Calculated properties

DFT-HSE06 gives interstitial Ru in MgAl2O4 spinel (Fd-3m) a d_min(Ru–O), q = +5 of 1.88 Å, a d_min(Ru–O), q = +3 of 1.99 Å, a d_min(Ru–O), q = +2 of 2.05 Å, a d_min(Ru–O), q = +1 of 2.06 Å, a d_min(Ru–O), q = 0 of 2.04 Å and a d_min(Ru–O), q = -1 of 2.06 Å.